DFT results

Crystal, Symmetry, Theory, Formation energy [eV/atom]
Ag3ScCl6, R-3, r²SCAN+D3(BJ)-ATM, -1.39